At the r2SCAN+rVV10 level, Cu3BSe4 in I-42m shows a Wulff shape elongation of 1, a Wulff shape flatness of 1, a percentage of total facet area from the dominant form in the equilibrium morphology of 48 %, a ⟨γ⟩_Wulff of 0.61 J/m², an E_f of a 5 nm nanoparticle of -0.127 eV per atom and a particle sphericity from the Wulff construction of 0.93.

At the r2SCAN+rVV10 level, K3SbSe4 (potassium tetraselenoantimonate) in I-43m, cubic shows a Wulff shape elongation of 1, a Wulff shape flatness of 1, a percentage of total facet area from the dominant form in the equilibrium morphology of 83 %, a ⟨γ⟩_Wulff of 0.318 J/m², an E_f of a 5 nm nanoparticle of -0.946 eV per atom and a particle sphericity from the Wulff construction of 0.93.

According to r2SCAN+rVV10, NiAs-type NiTe in P63/mmc (remark: with most of the surface rearranged) has a Wulff shape elongation of 1.18, a Wulff shape flatness of 1, a percentage of total facet area from the dominant form in the equilibrium morphology of 99 %, a ⟨γ⟩_Wulff of 0.47 J/m², an E_f of a 5 nm nanoparticle of -0.102 eV per atom and a particle sphericity from the Wulff construction of 0.89.

At the r2SCAN+rVV10 level, Ga4AsSe3 in I4/mmm, tetragonal (remark: with most of the surface rearranged) shows a Wulff shape elongation of 1.01, a Wulff shape flatness of 1, a percentage of total facet area from the dominant form in the equilibrium morphology of 41 %, a ⟨γ⟩_Wulff of 0.51 J/m², an E_f of a 5 nm nanoparticle of -0.284 eV per atom and a particle sphericity from the Wulff construction of 0.95.

At the r2SCAN level, Sr2TcO4 in I4/mmm, tetragonal shows a Wulff shape elongation of 1, a Wulff shape flatness of 1.34, a percentage of total facet area from the dominant form in the equilibrium morphology of 43 %, a ⟨γ⟩_Wulff of 1.05 J/m² and an E_f of a 5 nm nanoparticle of -2.491 eV per atom.

According to r2SCAN+rVV10, Hf3Ir5B2 in P4/mbm, tetragonal has a Wulff shape elongation of 1, a Wulff shape flatness of 1.1, a percentage of total facet area from the dominant form in the equilibrium morphology of 51 %, a ⟨γ⟩_Wulff of 2.564 J/m², an E_f of a 5 nm nanoparticle of -0.601 eV per atom and a particle sphericity from the Wulff construction of 0.95.

According to r2SCAN, Magnéli phase V5O9 has a Wulff shape elongation of 1.28, a Wulff shape flatness of 1.041, a percentage of total facet area from the dominant form in the equilibrium morphology of 25 %, a ⟨γ⟩_Wulff of 1.10 J/m², an E_f of a 5 nm nanoparticle of -2.579 eV per atom and a particle sphericity from the Wulff construction of 0.91.

According to r2SCAN+rVV10, Cu3AsTe4 in I-42m, tetragonal has a Wulff shape elongation of 1.02, a Wulff shape flatness of 1, a percentage of total facet area from the dominant form in the equilibrium morphology of 45 %, a ⟨γ⟩_Wulff of 0.451 J/m², an E_f of a 5 nm nanoparticle of 0.051 eV per atom and a particle sphericity from the Wulff construction of 0.95.

At the r2SCAN level, La3Cu2Si3 in Cmcm shows a Wulff shape elongation of 1.1, a Wulff shape flatness of 1.13, a percentage of total facet area from the dominant form in the equilibrium morphology of 25 %, a ⟨γ⟩_Wulff of 0.98 J/m², an E_f of a 5 nm nanoparticle of -0.482 eV per atom and a particle sphericity from the Wulff construction of 0.92.

According to r2SCAN, SrSbF5 in Pbcm has a Wulff shape elongation of 1.59, a Wulff shape flatness of 1.03, a percentage of total facet area from the dominant form in the equilibrium morphology of 28 %, a ⟨γ⟩_Wulff of 0.36 J/m², an E_f of a 5 nm nanoparticle of -3.221 eV per atom and a particle sphericity from the Wulff construction of 0.89.

At the r2SCAN+rVV10 level, CeAsS in Pnma, orthorhombic shows a Wulff shape elongation of 1.01, a Wulff shape flatness of 1.19, a ⟨γ⟩_Wulff of 0.809 J/m² and an E_f of a 5 nm nanoparticle of -1.682 eV per atom.

According to r2SCAN, ScMg2Rh3 in P-3m1, trigonal has a Wulff shape elongation of 1.02, a Wulff shape flatness of 1, a percentage of total facet area from the dominant form in the equilibrium morphology of 37 %, a ⟨γ⟩_Wulff of 1.83 J/m², an E_f of a 5 nm nanoparticle of -0.512 eV per atom and a particle sphericity from the Wulff construction of 0.95.